Simulation summary

Sc5GaN6 in C2/m by optB86b-vdW (remark: doubtful: it includes the strain energy of another functional's geometry) -> ΔE_f -1.80 eV per atom
YRe2Fe10 in Immm by PBE -> ΔE_f -0.04 eV per atom
Sn6CSi3 in Cm by LAK (remark: doubtful: it includes the strain energy of another functional's geometry) -> ΔE_f 0.51 eV per atom
HfV2Sb3 in Cmcm by PBE -> ΔE_f -0.15 eV per atom